Simulation summary

Task: estimate the HSE result for KLiO (No. 64) (sheared by +2.25% between the [100] and [010] axes).
Answer: theoretical smallest direct gap 4.129 eV

Task: estimate the HSE result for Cd3HgZn2Te6 (P3m1).
Answer: theoretical smallest direct gap 1.204 eV

Task: estimate the r²SCAN result for InAl3P4 (No. 156) (sheared by +4.5% between the [0001] and [1-100] axes).
Answer: theoretical smallest direct gap 2.131 eV

Q: What does HSE give for BaSb2Al2O7 (No. 155) (ε_[11-20] = -2.4%, uniaxial)?
A: The theoretical smallest direct gap is 4.648 eV.